First-principles data

Crystal & Case & Method & Average anion displacement relative to the cations [angstrom] & Anion effective charge Z_eff averaged over its displacement [e] \\
\hline
polar Pca2₁ ZrO2 with anion-site N at 3.12% and charge-compensating O vacancies at 1.56% of the O sites & (111) orientation, -2% equibiaxial strain, Zr32O61N2 simulation cell, homogeneous switching through the tetragonal (T) phase & r2SCAN+rVV10 & 0.548 & -1.99 \\
polar Pca2₁ orthorhombic Hf0.5Zr0.5O2 & Hf16Zr16O64 SQS (one configuration), (011) film strained biaxially by -2%, collective polarization reversal, o-t-o path & r2SCAN+rVV10 & 0.597 & -1.98 \\
Sr/Ti co-substituted wurtzite AlN with cation-site fractions of 12.5% Sr and 12.5% Ti & zero stress, single Al36Sr6Ti6N48 SQS, homogeneous polarization switching via the nonpolar h-BN-like phase & r2SCAN+rVV10 & 1.178 & -3.03 \\
Mg/Si co-substituted wurtzite GaN with cation-site fractions of 16.7% Mg and 16.7% Si & uniform switching path through layered-hexagonal, (0001) film, ε_biax = -2%, one quasirandom Ga32Mg8Si8N48 cell & r2SCAN+rVV10 & 1.319 & -2.92 \\